DFT results

EuNi4B (space group P6/mmm) by r²SCAN -> CIELAB lightness L* 81, redness (a*) -2, b* (CIELAB color) 4, CIELAB chroma C* 4